{"compound": "amorphous indium gallium zinc oxide with an atomic ratio of In:Ga:Zn = 1:3:2", "system": "O atom (bonded to 2 Ga and 1 Zn at 1.81 to 1.97 Å), no defects, quench #7", "method": "HSE06 on r²SCAN geometries", "remark": "such values missed their lab check; a learned potential made the glass", "¹⁷O quadrupole coupling C_Q (eQV_zz/h) [MHz]": 5.93}
{"compound": "alpha-cristobalite SiO2 (101) surface carrying 4.9 × 10¹⁴ single silanols/cm²", "system": "band of the rock of CH3 bonded to N (mixed with the antisymmetric deformation of CH3 bonded to N; the highest in wavenumber of 3 such; one mode per cell) at the reacting site after the step O-H* + Mo(NtBu)2(NMe2)2 → O-Mo(NtBu)2(NMe2)* + HNMe2, cell area 1.6 nm²", "method": "r²SCAN+rVV10", "remark": "the product may have lower forms", "participation of the named motion in the band [%]": 57}
{"compound": "single gas-phase pair of neutral Ag and Pt atoms", "system": "lowest potential curve found, separated-atom asymptote set to zero", "method": "scalar-relativistic ωB97M-V", "remark": "not checked against measurements", "interatomic potential energy U(r) at r = 0.9 Å [eV]": 447.4, "interatomic potential energy U(r) at r = 1 Å [eV]": 278.8}
{"compound": "low-density amorphous InGaZnO4 (4.75 g/cm³)", "system": "O atom (neighbours Zn at 1.90 Å (which has 4 O), In at 2.03 Å (4 O), In at 2.05 Å (5 O); 2.44 Å from the defect) at an O vacancy (charge +1; the missing O was bonded to 3 In; nearest metals In at 2.2 Å, In at 2.3 Å, In at 3.0 Å, Zn at 3.2 Å and In at 3.7 Å)", "method": "LAK on r²SCAN geometries", "remark": "a learned potential made the glass; this form is never the stable one in HSE06", "atomic s spin population ρ_s in the PAW sphere [electrons]": 0.009, "l = 1 projected spin population in the atom's PAW augmentation sphere [electrons]": 0.044}